compound & case & theory & remark & (+/-) charge transition level below the CBM [eV] \\
\hline
substitutional Cl at the O site in a-InGaZnO with In:Ga:Zn = 4:1:1 & on O site, pre-defect bond distances 2.02 Å to Zn and 2.16/2.16/2.39 Å to In & HISS & a learned potential made the glass; not checked against measurements; one site in one model & -0.71 \\